Calculated properties

RuCoPtSi6 (Imm2, No. 44), +0.5% equibiaxial strain in (100); PBE; calculated bandgap: 0.00 eV
PbGe7 (Pmm2, No. 25); MACE-MPA-0 (machine-learned potential); atomic volume: 25.4 Å3/atom